| compound | symmetry | case | theory | average volume per atom [Å3/atom] |
|---|---|---|---|---|
| GeSiC2 | R3m | - | GFN1-xTB (tight binding) | 12.2 |
| double perovskite strontium aluminum tantalate | - | +1.2% uniaxial strain along [001] | PET-OMat-S (machine-learned potential) | 12.2 |
| ordered CdS0.25Se0.75 | R3m, No. 160 | - | PBEsol | 27.2 |
| BaLa2O4 (barium lanthanum oxide) | Fd-3m, No. 227 | - | MACE-MPA-0+D3(BJ) (machine-learned potential) | 20.6 |